Computed values

Calculations on AgCoIrO6 [P-31c] with r2SCAN+U yield an avg. Bader charge (Ag) of 1.16 e, an avg. Bader charge (Co) of 1.57 e, an avg. Bader charge (Ir) of 2.34 e and an avg. Bader charge (O) of -0.85 e.
Calculations on CaLaPt4In2 [P-6m2] with r2SCAN meta-GGA yield an avg. Bader charge (Ca) of 1.41 e, an avg. Bader charge (La) of 1.63 e, an avg. Bader charge (Pt) of -1.08 e and an avg. Bader charge (In) of 0.65 e.